Calculated properties

Hf2FePdSb2 [I-42d]; r²SCAN; calculated dE_g^dir/d ln V: -1.49 eV; bulk modulus under hydrostatic loading: 145 GPa
ordered W0.5Mo0.5Se0.5S1.5 [P3m1]; r²SCAN+rVV10; calculated dE_g^dir/d ln V: -1.98 eV; bulk modulus under hydrostatic loading: 40.6 GPa